Within r2SCAN+rVV10 with HSE06 band edges, the Ir (001)/HfGeO$_{4}$ (112) interface is found to have a Schottky barrier height for electrons of 3.02 eV.